## gaseous Co(CO)3, name: tricarbonylcobalt
ωB97X-D3(BJ) results
stockholder (Hirshfeld) charge on Co: 0.08 e
Hirshfeld group charge per coordinated carbonyl: -0.03 e
Hirshfeld spin on Co: 1.19
spin population of each coordinated CO from Hirshfeld analysis: -0.06

## gaseous CoCp2⁻, triplet, anion of: bis(cyclopentadienyl)cobalt
ωB97X-D3(BJ) results
stockholder (Hirshfeld) charge on Co: 0.08 e
charge on each cyclopentadienyl moiety by Hirshfeld partitioning: -0.54 e
Hirshfeld spin on Co: 1.78
Hirshfeld spin population on each cyclopentadienyl ligand: 0.11

## gaseous CoCl, name: cobalt monochloride
ωB97X-D3(BJ) results
stockholder (Hirshfeld) charge on Co: 0.31 e
stockholder (Hirshfeld) charge on Cl: -0.31 e
Hirshfeld spin on Co: 1.94
Hirshfeld spin on Cl: 0.06

## gaseous Co(SiCl3), name: (trichlorosilyl)cobalt
ωB97X-D3(BJ) results
stockholder (Hirshfeld) charge on Co: 0.27 e
Hirshfeld charge on the trichlorosilyl ligand: -0.27 e
Hirshfeld spin on Co: 2.03
Hirshfeld spin population on the trichlorosilyl ligand: -0.03

## gaseous CoCl2(NH2)⁻, quartet, anion of: amidodichlorocobalt
ωB97X-D3(BJ) results
stockholder (Hirshfeld) charge on Co: 0.23 e
net charge on each Cl atom from Hirshfeld population analysis: -0.46 e
sum of Hirshfeld atomic charges in the amido ligand: -0.31 e
Hirshfeld spin on Co: 2.66
integrated spin density on each Cl atom (Hirshfeld partitioning): 0.08
Hirshfeld spin population on the NH2 ligand: 0.18

## gaseous CoOI2⁻, quintet, anion of: diiodooxocobalt
ωB97X-D3(BJ) results
stockholder (Hirshfeld) charge on Co: 0.20 e
stockholder (Hirshfeld) charge on O: -0.40 e
net charge on each I atom from Hirshfeld population analysis: -0.40 e
Hirshfeld spin on Co: 2.75
Hirshfeld spin on O: 0.96
integrated spin density on each I atom (Hirshfeld partitioning): 0.14

## gaseous CoF(CO)2, name: dicarbonylfluorocobalt
ωB97X-D3(BJ) results
stockholder (Hirshfeld) charge on Co: 0.26 e
stockholder (Hirshfeld) charge on F: -0.37 e
Hirshfeld group charge per coordinated carbonyl: 0.05 e
Hirshfeld spin on Co: 1.97
Hirshfeld spin on F: 0.09
spin population of each coordinated CO from Hirshfeld analysis: -0.03

## gaseous CoCl2(C2H4)⁺, quintet, cation of: dichloro(ethylene)cobalt
ωB97X-D3(BJ) results
remark: a ground state's spin is unsure
stockholder (Hirshfeld) charge on Co: 0.56 e
net charge on each Cl atom from Hirshfeld population analysis: 0.03 e
net charge on the bound ethylene molecule from Hirshfeld population analysis: 0.39 e
Hirshfeld spin on Co: 2.92
integrated spin density on each Cl atom (Hirshfeld partitioning): 0.47
Hirshfeld spin population on the ethylene ligand: 0.15

## gaseous CoOI2, name: diiodooxocobalt
ωB97X-D3(BJ) results
remark: a ground state's spin is unsure
stockholder (Hirshfeld) charge on Co: 0.35 e
stockholder (Hirshfeld) charge on O: -0.29 e
net charge on each I atom from Hirshfeld population analysis: -0.03 e
Hirshfeld spin on Co: 2.76
Hirshfeld spin on O: 1.04
integrated spin density on each I atom (Hirshfeld partitioning): 0.60

## gaseous Co(NMe2), name: (dimethylamido)cobalt
ωB97X-D3(BJ) results
remark: a ground state's spin is unsure
stockholder (Hirshfeld) charge on Co: 0.23 e
sum of Hirshfeld atomic charges in the dimethylamido ligand: -0.23 e
Hirshfeld spin on Co: 1.86
Hirshfeld α − β electron population of the N(CH₃)₂ fragment: 0.14

## gaseous CoMe2, name: dimethylcobalt
ωB97X-D3(BJ) results
stockholder (Hirshfeld) charge on Co: 0.48 e
Hirshfeld partial charge on each Me ligand: -0.24 e
Hirshfeld spin on Co: 2.82
Hirshfeld ρs per Me ligand: 0.09

## gaseous CoOBr2⁻, quintet, anion of: dibromooxocobalt
ωB97X-D3(BJ) results
stockholder (Hirshfeld) charge on Co: 0.24 e
stockholder (Hirshfeld) charge on O: -0.41 e
net charge on each Br atom from Hirshfeld population analysis: -0.41 e
Hirshfeld spin on Co: 2.79
Hirshfeld spin on O: 0.94
integrated spin density on each Br atom (Hirshfeld partitioning): 0.13

## gaseous CoCl2(tmeda)⁻, triplet, anion of: dichloro(tetramethylethylenediamine)cobalt
ωB97X-D3(BJ) results
stockholder (Hirshfeld) charge on Co: -0.04 e
net charge on each Cl atom from Hirshfeld population analysis: -0.49 e
Hirshfeld charge on the tetramethylethylenediamine ligand: 0.02 e
Hirshfeld spin on Co: 1.91
integrated spin density on each Cl atom (Hirshfeld partitioning): 0.02
Hirshfeld spin population on the tetramethylethylenediamine ligand: 0.05

## gaseous Co(MeCp)H⁻, triplet, anion of: hydrido(methylcyclopentadienyl)cobalt
ωB97X-D3(BJ) results
stockholder (Hirshfeld) charge on Co: -0.17 e
q_Hirshfeld(MeCp): -0.57 e
Hirshfeld charge on the terminal H atom bonded to the central Co: -0.26 e
Hirshfeld spin on Co: 1.92
Hirshfeld ρ_spin(MeCp): 0.06
net Hirshfeld spin population at the lone H ligand of the central Co: 0.01

## gaseous CoBr(CO)3⁺, doublet, cation of: bromotricarbonylcobalt
ωB97X-D3(BJ) results
remark: a ground state's spin is unsure
stockholder (Hirshfeld) charge on Co: 0.29 e
stockholder (Hirshfeld) charge on Br: -0.02 e
lowest net charge of one carbonyl ligand from Hirshfeld population analysis: 0.24 e
max. signed Hirshfeld charge on one CO ligand: 0.26 e
Hirshfeld spin on Co: 1.09
Hirshfeld spin on Br: -0.06

## gaseous CoCp(C2H4)2, name: (cyclopentadienyl)bis(ethylene)cobalt
ωB97X-D3(BJ) results
stockholder (Hirshfeld) charge on Co: 0.09 e
net Hirshfeld charge on the C₅H₅ ligand: 0.02 e
Hirshfeld charge on each ethylene ligand: -0.05 e

## gaseous Co(MeCp)⁻, quartet, anion of: (methylcyclopentadienyl)cobalt
ωB97X-D3(BJ) results
stockholder (Hirshfeld) charge on Co: -0.39 e
q_Hirshfeld(MeCp): -0.61 e
Hirshfeld spin on Co: 2.79
Hirshfeld ρ_spin(MeCp): 0.21

## gaseous CoMe(CO)⁻, doublet, anion of: carbonyl(methyl)cobalt
ωB97X-D3(BJ) results
stockholder (Hirshfeld) charge on Co: -0.15 e
methyl ligand charge (Hirshfeld): -0.43 e
carbonyl ligand Hirshfeld charge q(CO): -0.42 e
Hirshfeld spin on Co: 1.42
Hirshfeld spin population on CH₃: 0.00
unpaired spin population on the carbon monoxide ligand from Hirshfeld analysis: -0.43